Simulation summary

MgZr3N (Pmmm) was studied in r²SCAN, where its maximum first-shell bond length around zirconium equals 2.251 Å.